{"compound": "(001)-oriented SiO₂ surface", "space_group": "#12", "system": "terminated by half a layer of O, with 2 Si beneath, from the bulk band edges", "lab value": "SiO2 (amorphous): ionisation energy 9.4 eV", "method": "HSE06 hybrid DFT", "ionization potential [eV]": 10.60}
{"compound": "GaAl₃N₄", "space_group": "#8", "system": "Fe substitutional on Ga (FeGa)", "method": "r²SCAN with HSE06 band edges", "unpaired electrons (charge +2)": 3, "unpaired electrons (charge +1)": 4, "unpaired electrons (charge 0)": 5, "unpaired electrons (charge -1)": 4}